First-principles data

Compound, Space group, Functional, Volume [Å³/atom]
CsHO, Cmc21, r²SCAN, 18.5